First-principles data

| compound | space group | method | result | experiment |
|---|---|---|---|---|
| MgO | P63/mmc | DFT (r2SCAN) | mass density 3.57 g cm⁻³; signed distance to the hull of all other phases (positive above) 66 meV atom⁻¹; cohesive energy 5.18 eV atom⁻¹ | MgO (Fm-3m): cohesive energy = 998.57 kJ/mol (298.15 K, atomisation enthalpy at 298 K); MgO (periclase, cubic, Fm-3m): density = 3.6 g/cm³ |
| alpha-GaAsO$_{4}$ | - | hybrid DFT (HSE06) | calculated band gap 5.42 eV | - |
| LaSi$_{2}$N$_{3}$Cl$_{2}$ | R32 | DD-RSH-CAM with spin-orbit coupling | calculated band gap 5.21 eV | - |
| La$_{2}$ONBr(001) slab | I$\bar{4}$m2 | HSE06, as a correction to r²SCAN | HSE06 E$_{vac}$ − E$_{VBM}$ at the most stable surface 4.95 eV; E$_{vac}$ − E$_{C}$ (HSE06) 2.56 eV | - |